* Ti4Rh5In (P4/mmm): r²SCAN plasma energy 3.82 eV, Fermi velocity v<sub>F</sub> (rms) 2.89 ×10⁵ m/s, ρλ 11.2 ×10⁻¹⁶ Ω m², minimum plasma frequency 3.35 eV, highest plasma frequency ω<sub>p</sub> in any direction 4.62 eV, best-axis ρλ 9.00 ×10⁻¹⁶ Ω m²
* intermetallic Ni<sub>6</sub>RhZn (P4/mmm, tetragonal): r²SCAN plasma energy 5.59 eV, Fermi velocity v<sub>F</sub> (rms) 4.35 ×10⁵ m/s, ρλ 8.72 ×10⁻¹⁶ Ω m², minimum plasma frequency 5.26 eV, highest plasma frequency ω<sub>p</sub> in any direction 5.75 eV, best-axis ρλ 7.88 ×10⁻¹⁶ Ω m²
* intermetallic Nb<sub>6</sub>PdPt (I4/mmm, tetragonal): r²SCAN plasma energy 4.27 eV, Fermi velocity v<sub>F</sub> (rms) 3.36 ×10⁵ m/s, ρλ 10.5 ×10⁻¹⁶ Ω m², minimum plasma frequency 4.12 eV, highest plasma frequency ω<sub>p</sub> in any direction 4.34 eV, best-axis ρλ 9.88 ×10⁻¹⁶ Ω m²
* V<sub>4</sub>Nb<sub>2</sub>Si<sub>3</sub>C<sub>3</sub> (C2/c, monoclinic): r²SCAN plasma energy 3.10 eV, Fermi velocity v<sub>F</sub> (rms) 2.79 ×10⁵ m/s, ρλ 15.6 ×10⁻¹⁶ Ω m², minimum plasma frequency 2.21 eV, highest plasma frequency ω<sub>p</sub> in any direction 3.46 eV, best-axis ρλ 12.6 ×10⁻¹⁶ Ω m²
* Ca4In3Ge (P4/mmm): r²SCAN plasma energy 5.64 eV, Fermi velocity v<sub>F</sub> (rms) 8.78 ×10⁵ m/s, ρλ 13.9 ×10⁻¹⁶ Ω m², minimum plasma frequency 5.57 eV, highest plasma frequency ω<sub>p</sub> in any direction 5.67 eV, best-axis ρλ 13.6 ×10⁻¹⁶ Ω m²
* intermetallic MgAgAu<sub>2</sub> (I-4m2, tetragonal): r²SCAN plasma energy 8.14 eV, Fermi velocity v<sub>F</sub> (rms) 12.8 ×10⁵ m/s, ρλ 9.58 ×10⁻¹⁶ Ω m², minimum plasma frequency 7.67 eV, highest plasma frequency ω<sub>p</sub> in any direction 9.01 eV, best-axis ρλ 7.90 ×10⁻¹⁶ Ω m²
* CuAu-I-type platinum manganese: r²SCAN plasma energy 2.62 eV, Fermi velocity v<sub>F</sub> (rms) 6.81 ×10⁵ m/s, ρλ 51.3 ×10⁻¹⁶ Ω m², minimum plasma frequency 2.60 eV, highest plasma frequency ω<sub>p</sub> in any direction 2.63 eV, best-axis ρλ 51.2 ×10⁻¹⁶ Ω m²
* vanadium digermanide (I4/mmm, tetragonal): r²SCAN plasma energy 4.75 eV, Fermi velocity v<sub>F</sub> (rms) 5.62 ×10⁵ m/s, ρλ 12.8 ×10⁻¹⁶ Ω m², minimum plasma frequency 3.97 eV, highest plasma frequency ω<sub>p</sub> in any direction 5.09 eV, best-axis ρλ 11.6 ×10⁻¹⁶ Ω m²
* intermetallic TaWIr<sub>2</sub> (Pmma, orthorhombic): r²SCAN plasma energy 6.06 eV, Fermi velocity v<sub>F</sub> (rms) 6.15 ×10⁵ m/s, ρλ 8.88 ×10⁻¹⁶ Ω m², minimum plasma frequency 5.44 eV, highest plasma frequency ω<sub>p</sub> in any direction 6.49 eV, best-axis ρλ 7.77 ×10⁻¹⁶ Ω m²
* Y3Ir2Ga (P4/mmm): r²SCAN plasma energy 4.83 eV, Fermi velocity v<sub>F</sub> (rms) 6.74 ×10⁵ m/s, ρλ 14.8 ×10⁻¹⁶ Ω m², minimum plasma frequency 4.10 eV, highest plasma frequency ω<sub>p</sub> in any direction 5.16 eV, best-axis ρλ 13.1 ×10⁻¹⁶ Ω m²
* BaSrSb<sub>2</sub> (barium strontium antimonide) (Cm, monoclinic): r2SCAN+rVV10 plasma energy 1.02 eV, Fermi velocity v<sub>F</sub> (rms) 3.47 ×10⁵ m/s, ρλ 184 ×10⁻¹⁶ Ω m², minimum plasma frequency 0.65 eV, highest plasma frequency ω<sub>p</sub> in any direction 1.25 eV, best-axis ρλ 140 ×10⁻¹⁶ Ω m²
* GdPaRh2 (P21/m): r²SCAN plasma energy 3.15 eV, Fermi velocity v<sub>F</sub> (rms) 3.62 ×10⁵ m/s, ρλ 19.2 ×10⁻¹⁶ Ω m², minimum plasma frequency 2.90 eV, highest plasma frequency ω<sub>p</sub> in any direction 3.36 eV, best-axis ρλ 16.8 ×10⁻¹⁶ Ω m²